DFT results

| crystal | space group | theory | result | experiment |
|---|---|---|---|---|
| Mn<sub>2</sub>GeS<sub>4</sub> | I-42m | PBEsol+SOC | maximum site-projected spin moment 3.795 Bohr magnetons; largest absolute orbital contribution to an atom's magnetic moment 0.004 Bohr magnetons | Mn2GeS4 (orthorhombic, Pnma): ordered moment = 4.7 μB (for Mn, 4.2 K) |
| indium cobalt bismuth antimonide (In<sub>4</sub>Co<sub>4</sub>BiSb<sub>3</sub>) | P-43m | r2SCAN | lowest Γ-point phonon frequency excluding acoustic modes (imaginary reported as negative) 61.30 1/cm | - |